Sn3GeO8 in C2/m (-3% uniaxial strain along [100]) was studied in PBE, where its electron band mass equals 0.18 m₀. Within r2SCAN, O$_6$SnSr$_2$Ti in Amm2, no. 38 is found to have an electron band mass of 0.59 m₀. sinoite (N$_2$OSi$_2$) (ε = +2% along [100], all other strain components zero) was studied in BLYP+D3, where its electron band mass equals 0.54 m₀. Within PBEsol, In3Al5N8 in Cm is found to have an electron band mass of 0.21 m₀.